PBEsol+DMFT run on Ta2Pd [P4/nmm], +2.25% shear strain between [001] and [100] finished: computed Eg = 0.00 eV
evGW0@r2SCAN run on InGaCdO4 [R3m], on the lattice of InGaZnO4 finished: computed Eg = 2.67 eV
HSE12+SOC run on Li2YO6I [R-3, No. 148], at 16 GPa finished: computed Eg = 6.08 eV
HSE06 hybrid DFT run on Y2S [P63mc], on the lattice of Sc2S finished: computed Eg = 0.00 eV